Calculated properties

We ran PBEsol on HSE06 geometries on Nb at an interstitial site (Nb_i) in c-Si (charge +2, spin 3/2, about Td symmetry, nucleus: Si with 4 Si at 2.35 to 2.36 Å, 6.1 Å from the atom with the most spin, mean of 24 alike) (remark: sensitive to the k-mesh; the isotropic part lacks core polarization) and found that its isotropic ²⁹Si hyperfine coupling a is -1.29 MHz and its axial ²⁹Si hyperfine coupling b (A∥ = a + 2b) is -0.37 MHz.